Simulation summary

Formula	Symmetry	Theory	Result
AlCa<sub>2</sub>Ge<sub>4</sub>Ni<sub>3</sub>	P-4m2	DFT-r2SCAN	real permittivity ε′ at 633 nm -2.9; imaginary part of the dielectric function at 633 nm 10
DyPPt	P-6m2	DFT-r2SCAN	perceptual lightness L* 71; CIELAB a* (+ red, − green) 2; color parameter b* 7; CIELAB chroma 7
Cl<sub>11</sub>Hg<sub>5</sub>K	C2/m	r²SCAN+rVV10	electron effective mass m<sub>e</sub>* at 2° from the (001) normal 0.29 m0; effective electron mass in the b direction 0.66 m0; conduction-band effective mass at 2° from the a axis 0.76 m0
C<sub>5</sub>H<sub>7</sub>N<sub>3</sub>OS<sub>2</sub>	P-1	r²SCAN+rVV10	pressure derivative of the band gap -132 meV/GPa; calculated V(dE_g/dV) 1.89 eV; calculated volume deformation potential of the minimum direct band gap 1.86 eV; bulk modulus −V(∂P/∂V) 14.4 GPa
MgZrRhPd	F-43m	DFT-r2SCAN	absorption cross section per particle volume (C<sub>abs</sub>/V) for a small sphere immersed in water, 400 to 700 nm 17 μm²/μm³; absorption cross section per particle volume (C<sub>abs</sub>/V) for a small sphere immersed in water, 700 to 1350 nm 8.6 μm²/μm³
Ga<sub>2</sub>S<sub>6</sub>Sr<sub>3</sub>	C2/c	DFT-r2SCAN	average Bader volume of Sr 19.7 Å3; average Bader volume of Ga 11.8 Å3; average Bader volume of S 31.6 Å3
TlZn2F5	Cmcm	r²SCAN shifted to the HSE06 gap	refractive index n along [100] at λ = 589 nm 1.71; refractive index at 589 nm for light polarized along b 1.73; c-axis refractive index at 589 nm 1.73
CuMoRh<sub>2</sub>	Pmmn	DFT-r2SCAN	Mo 4d orbital occupancy per atom 5.1; E<sub>F</sub>-referenced center of mass of the occupied Mo 4d partial DOS -3.20 eV; Rh 4d orbital occupancy per atom 8.2; E<sub>F</sub>-referenced center of mass of the occupied Rh 4d partial DOS -3.14 eV; Cu 3d orbital occupancy per atom 9.6; E<sub>F</sub>-referenced center of mass of the occupied Cu 3d partial DOS -3.26 eV
HfMnCo2Ir2Al2	P-4m2	DFT-r2SCAN	elastic modulus c<sub>11</sub> 347 GPa; elastic modulus c<sub>12</sub> 91.5 GPa; elastic modulus c<sub>13</sub> 159 GPa; elastic modulus c<sub>33</sub> 292 GPa; elastic modulus c<sub>44</sub> 132 GPa; elastic modulus c<sub>66</sub> 69.0 GPa
NbTaTi<sub>2</sub>	F-43m	DFT-r2SCAN	local magnetic moment on Ta -0.14 μ_B; local magnetic moment on Nb -0.28 μ_B
AuRu2O3F6	Cm	DFT-r2SCAN	mean Bader charge on gold atoms 1.28 e; mean Bader charge on ruthenium atoms 2.31 e; mean Bader charge on oxygen atoms -0.79 e; mean Bader charge on fluorine atoms -0.59 e
AlCa<sub>3</sub>Mg<sub>2</sub>	Cmmm	DFT-r2SCAN	interband imaginary permittivity ε″ at 0.5 eV 102; interband imaginary permittivity ε″ at 0.75 eV 30; interband imaginary permittivity ε″ at 1 eV 12; interband imaginary permittivity ε″ at 1.25 eV 11; interband imaginary permittivity ε″ at 1.5 eV 13; interband imaginary permittivity ε″ at 2 eV 12
AgF<sub>12</sub>Nb<sub>2</sub>	P-1	r²SCAN+rVV10	E<sub>VBM</sub> − E<sub>VBM</sub>(opposite spin) 0.13 eV; width of the fully spin-polarized energy window above the CBM 3.17 eV
Ca<sub>2</sub>Ir<sub>3</sub>RhSn<sub>4</sub>	P-4m2	DFT-r2SCAN	elastic modulus c<sub>11</sub> 138 GPa; elastic modulus c<sub>12</sub> 95.4 GPa; elastic modulus c<sub>13</sub> 109 GPa; elastic modulus c<sub>33</sub> 168 GPa; elastic modulus c<sub>44</sub> 23.3 GPa; elastic modulus c<sub>66</sub> 42.0 GPa
C<sub>14</sub>H<sub>14</sub>BrNO<sub>2</sub>	Cc	DFT-HSE06	calculated E<sub>g</sub> 5.50 eV
CsZn2MnI8	R-3	r²SCAN+U+rVV10	net spin moment 0.34 μ_B/atom